First-principles data

Within GGA-PBE, Si incorporated on the Ga sublattice in Al1 Ga1 N1 P1 [Pmm2, #25] (1 of 8 replaced) is found to have a density of states within about 0.4 eV of the Fermi level of 0.062 states/eV per atom.
C1 N1 Nb1 Ta1 [R3m, #160] was studied in r²SCAN, where its density of states within about 0.4 eV of the Fermi level equals 0.280 states/eV per atom.
Within r²SCAN, Ga3 Pt5 [Cmmm, #65] is found to have a density of states within about 0.4 eV of the Fermi level of 0.292 states/eV per atom.
Within revPBE, Mo incorporated on the W sublattice in Ir1 O5 W1 [Amm2, #38] (1 of 4 replaced) is found to have a density of states within about 0.4 eV of the Fermi level of 0.315 states/eV per atom.